We ran ωB97X-D3(BJ) on the transition state of the gas-phase oxidative addition Rh(C2H4)2(acac) + N2H4 → Rh(C2H4)2(acac)(NH2)2 (singlet path; acac: acetylacetonate) (remark: spin-contaminated) and found that its absolute value of the imaginary frequency is 644 cm^-1, its Hirshfeld partial charge summed over the first reactant's atoms is 0.00 e and its absolute net spin population of the first-reactant fragment is 0.39.
We ran ωB97X-D3(BJ) on the transition state for the gas-phase protolysis reaction Ti(OH)I3 + H2O → Ti(OH)2I2 + HI (on the S = 0 spin surface) and found that its absolute value of the imaginary frequency is 923 cm^-1 and its Hirshfeld partial charge summed over the first reactant's atoms is -0.05 e.
When the transition state of the gas-phase protolysis InCl2I + HI → InClI2 + HCl (singlet path) is calculated with ωB97X-D3(BJ), the absolute value of the imaginary frequency is 512 cm^-1 and the Hirshfeld partial charge summed over the first reactant's atoms is -0.12 e.
When the transition state for the gas-phase protolysis reaction SiHF2CH3 + HF → SiHF3 + CH4 (on the S = 0 spin surface) is calculated with ωB97X-D3(BJ), the absolute value of the imaginary frequency is 972 cm^-1, the r_Si–H (extra reactant–reactant bond) is 1.79 Å, the Si-H Mayer bond order (extra bond between the reactants) is 0.15 and the Hirshfeld partial charge summed over the first reactant's atoms is 0.07 e.
We ran ωB97X-D3(BJ) on the transition state of the gas-phase silylation Pt(acac)2 + SiHCl3 → Pt(SiCl3)(acac) + Hacac (singlet path, step 1 of 2; Hacac: acetylacetone (enol), acac: acetylacetonate) and found that its absolute value of the imaginary frequency is 242 cm^-1, its r_Pt–H (extra reactant–reactant bond) is 1.88 Å, its Pt-H Mayer bond order (extra bond between the reactants) is 0.22 and its Hirshfeld partial charge summed over the first reactant's atoms is 0.15 e.
When the transition state for the insertion reaction SiH2I2 + SiHCl → SiH2ClSiHI2 in the gas phase (on the S = 0 spin surface) is calculated with ωB97X-D3(BJ), the absolute value of the imaginary frequency is 318 cm^-1 and the Hirshfeld partial charge summed over the first reactant's atoms is 0.06 e.
We ran ωB97X-D3(BJ) on the transition state for protolytic elimination of CH4 from In(CH3)3 + (CH3)3CNH2 to form In((CH3)3CNH)(CH3)2 in the gas phase (on the S = 0 spin surface) and found that its absolute value of the imaginary frequency is 1602 cm^-1, its r_In–H (extra reactant–reactant bond) is 2.08 Å, its In-H Mayer bond order (extra bond between the reactants) is 0.12 and its Hirshfeld partial charge summed over the first reactant's atoms is 0.01 e.
We ran ωB97X-D3(BJ) on the transition state of the gas-phase ligand exchange Ru(dmpd)2 + AlCl3 → Ru(dmpd)Cl + Al(dmpd)Cl2 (singlet path, step 1 of 2; dmpd: 2,4-dimethylpentadienyl) and found that its absolute value of the imaginary frequency is 76 cm^-1 and its Hirshfeld partial charge summed over the first reactant's atoms is 0.43 e.
When the first-order saddle point on the gas-phase ligand-exchange pathway from TiBr4 + GeH4 to TiHBr3 + GeH3Br (on the S = 0 spin surface) is calculated with ωB97X-D3(BJ), the absolute value of the imaginary frequency is 198 cm^-1, the r_Ti–Ge (extra reactant–reactant bond) is 3.27 Å, the Ti-Ge Mayer bond order (extra bond between the reactants) is 0.18 and the Hirshfeld partial charge summed over the first reactant's atoms is -0.08 e.
We ran ωB97X-D3(BJ) on the transition state for protolytic elimination of CH4 from Ti(CH3)Cl3 + (CH3)3CNH2 to form Ti((CH3)3CNH)Cl3 in the gas phase (on the S = 0 spin surface) and found that its absolute value of the imaginary frequency is 1603 cm^-1, its r_Ti–H (extra reactant–reactant bond) is 1.91 Å, its Ti-H Mayer bond order (extra bond between the reactants) is 0.23 and its Hirshfeld partial charge summed over the first reactant's atoms is -0.17 e.
We ran ωB97X-D3(BJ) on the transition state for the gas-phase protolysis reaction SiH(CH3)3 + H2 → SiH2(CH3)2 + CH4 (on the S = 0 spin surface) and found that its absolute value of the imaginary frequency is 1528 cm^-1, its r_Si–H (extra reactant–reactant bond) is 1.66 Å, its Si-H Mayer bond order (extra bond between the reactants) is 0.31 and its Hirshfeld partial charge summed over the first reactant's atoms is 0.04 e.
When the transition state of the gas-phase protolysis Ru(Me-amd)2(CO)2 + CH3CH(CH3)OH → Ru(CH3CH(CH3)O)(Me-amd)(CO)2 + HMe-amd (singlet path; HMe-amd: N,N'-dimethylacetamidine, Me-amd: N,N'-dimethylacetamidinate) is calculated with ωB97X-D3(BJ), the absolute value of the imaginary frequency is 109 cm^-1 and the Hirshfeld partial charge summed over the first reactant's atoms is 0.06 e.
We ran ωB97X-D3(BJ) on the transition state of the gas-phase ligand exchange WHF5 + AlH3 → WH2F4 + AlH2F (singlet path, step 2 of 2) and found that its absolute value of the imaginary frequency is 209 cm^-1, its r_W–Al (extra reactant–reactant bond) is 2.93 Å, its W-Al Mayer bond order (extra bond between the reactants) is 0.14, its r_F–Al (extra reactant–reactant bond) is 2.40 Å, its F-Al Mayer bond order (extra bond between the reactants) is 0.15 and its Hirshfeld partial charge summed over the first reactant's atoms is -0.12 e.
When the transition state of the gas-phase abstraction Rh(MeCp)(chd) + CH3 → Rh(cyclo[CH2CHCHCHCHCH])(MeCp) + CH4 (doublet path; chd: 1,3-cyclohexadiene) is calculated with ωB97X-D3(BJ), the absolute value of the imaginary frequency is 1446 cm^-1, the Hirshfeld partial charge summed over the first reactant's atoms is 0.04 e and the spin density summed over the first reactant's atoms is 0.43.
When the transition state in the aqueous cleavage of the Hf-O bond of Hf(OH)3-OZr(OH)3 (a cluster model of doped or mixed HfO2) by acid hydrolysis with H3O⁺ (3 further explicit waters, etchant at 1 mol/L, hydrolysis; at this point: Hf-O breaks) is calculated with B3LYP-D4/C-PCM, the absolute value of the imaginary frequency is 62 cm^-1.
When the transition state of the gas-phase silylation MgCp2 + SiH4 → Mg(SiH3)Cp + CpH (on the S = 0 spin surface) is calculated with ωB97X-D3(BJ), the absolute value of the imaginary frequency is 1177 cm^-1 and the Hirshfeld partial charge summed over the first reactant's atoms is 0.13 e.